Pd4Se2Te3S3 (P1) by rVV10 => formation energy -0.26 eV/atom
Cs$_{2}$LiCrBr$_{6}$(10-10) surface (No. 164), 6.4 Å thick layer by PBEsol+SOC => net spin moment 0.30 μB/atom